Simulation summary

monoclinic TaMoN (#8) by PBEsol+DMFT => largest long-lived d-shell local moment in the paramagnetic state 0.120 Bohr magnetons, max. d-shell μ_inst 1.739 Bohr magnetons, quasiparticle mass enhancement 1.082
cubic Ti₃Zn₃N (#227) by PBEsol+DMFT => largest long-lived d-shell local moment in the paramagnetic state 0.237 Bohr magnetons, max. d-shell μ_inst 1.636 Bohr magnetons
zinc-blende CdS (F-43m), Pd substituting for Cd, 1 in 16 by PBEsol+DMFT => largest long-lived d-shell local moment in the paramagnetic state 0.984 Bohr magnetons, max. d-shell μ_inst 1.204 Bohr magnetons
CrB-type nickel monoboride by PBEsol+DMFT => largest long-lived d-shell local moment in the paramagnetic state 0.049 Bohr magnetons, max. d-shell μ_inst 1.054 Bohr magnetons, quasiparticle mass enhancement 1.167
tetragonal RuPt₂ (#139) by PBEsol+DMFT => largest long-lived d-shell local moment in the paramagnetic state 0.287 Bohr magnetons, max. d-shell μ_inst 1.617 Bohr magnetons, quasiparticle mass enhancement 1.161
TlMnAsI6 (P312), (11-20) surface, 7.3 Å film by PBEsol+DMFT => largest long-lived d-shell local moment in the paramagnetic state 4.831 Bohr magnetons, max. d-shell μ_inst 4.848 Bohr magnetons
orthorhombic magnesium tetraboride (#62), substitutional Ru on the Mg site, 1 in 8 by PBEsol+DMFT => largest long-lived d-shell local moment in the paramagnetic state 0.663 Bohr magnetons, max. d-shell μ_inst 1.496 Bohr magnetons
tetragonal Fe₆CoGe (#123), neutral Fe-on-Ge antisite defect, 32-atom cell by PBEsol+DMFT => largest long-lived d-shell local moment in the paramagnetic state 2.120 Bohr magnetons, max. d-shell μ_inst 2.481 Bohr magnetons
trigonal SrCuTeO₆ (#149) by PBEsol+DMFT => largest long-lived d-shell local moment in the paramagnetic state 0.281 Bohr magnetons, max. d-shell μ_inst 0.988 Bohr magnetons
zircon-type LuVO4 (I41/amd) by PBEsol+DMFT => largest long-lived d-shell local moment in the paramagnetic state 0.020 Bohr magnetons, max. d-shell μ_inst 1.477 Bohr magnetons
tetragonal Nb₁₀FeCo (#139) by PBEsol+DMFT => largest long-lived d-shell local moment in the paramagnetic state 0.578 Bohr magnetons, max. d-shell μ_inst 1.932 Bohr magnetons, quasiparticle mass enhancement 1.258
TiAl3-type Pd₃In, substitutional Li on the In site, 1 in 8 by PBEsol+DMFT => largest long-lived d-shell local moment in the paramagnetic state 0.028 Bohr magnetons, max. d-shell μ_inst 0.692 Bohr magnetons
orthorhombic CaMnOS (100) (#36), 5.6 Å film by PBEsol+DMFT (remark: not the ground state) => largest long-lived d-shell local moment in the paramagnetic state 4.775 Bohr magnetons, max. d-shell μ_inst 4.799 Bohr magnetons
RuAl5 (I4/mcm), neutral Al interstitial, 24-atom cell by PBEsol+DMFT => largest long-lived d-shell local moment in the paramagnetic state 0.036 Bohr magnetons, max. d-shell μ_inst 1.353 Bohr magnetons
thoreaulite (Ta₂SnO₆), substitutional vanadium on the Sn site, 1 in 4 by PBEsol+DMFT => largest long-lived d-shell local moment in the paramagnetic state 2.918 Bohr magnetons, max. d-shell μ_inst 2.995 Bohr magnetons
B2 RuAl (Pm-3m), Bi substituting for Al, 1 in 16 by PBEsol+DMFT => largest long-lived d-shell local moment in the paramagnetic state 0.125 Bohr magnetons, max. d-shell μ_inst 1.404 Bohr magnetons
orthorhombic V₄Ru₈GaSi₃ (#47) by PBEsol+DMFT => largest long-lived d-shell local moment in the paramagnetic state 0.471 Bohr magnetons, max. d-shell μ_inst 1.866 Bohr magnetons, quasiparticle mass enhancement 1.373
YFeF₆, substitutional Co on the Fe site in a sheet, 25% Co by PBEsol+DMFT => largest long-lived d-shell local moment in the paramagnetic state 4.807 Bohr magnetons, max. d-shell μ_inst 4.825 Bohr magnetons
ScVO3 (Pnma) by PBEsol+DMFT => largest long-lived d-shell local moment in the paramagnetic state 1.908 Bohr magnetons, max. d-shell μ_inst 2.135 Bohr magnetons
Hf2MnFeIr2Al2 (P-4m2), In substituting for Ir (site 1 of 2), 1 in 8 by PBEsol+DMFT => largest long-lived d-shell local moment in the paramagnetic state 1.244 Bohr magnetons, max. d-shell μ_inst 2.152 Bohr magnetons
tetragonal Ni₈Al (#139) by PBEsol+DMFT => largest long-lived d-shell local moment in the paramagnetic state 0.225 Bohr magnetons, max. d-shell μ_inst 1.024 Bohr magnetons, quasiparticle mass enhancement 1.947
orthorhombic ordered V₂NbMo₀.₅W₀.₅Te₈ (#38) by PBEsol+DMFT => largest long-lived d-shell local moment in the paramagnetic state 0.913 Bohr magnetons, max. d-shell μ_inst 2.072 Bohr magnetons, quasiparticle mass enhancement 1.770
orthorhombic CaNi₂O₅ (#63) by PBEsol+DMFT (remark: not the ground state) => largest long-lived d-shell local moment in the paramagnetic state 1.074 Bohr magnetons, max. d-shell μ_inst 1.517 Bohr magnetons
rhombohedral CaNi₄O₈ (#166), substitutional As on the Ni site (site 1 of 2), 1 in 8 by PBEsol+DMFT => largest long-lived d-shell local moment in the paramagnetic state 1.781 Bohr magnetons, max. d-shell μ_inst 1.846 Bohr magnetons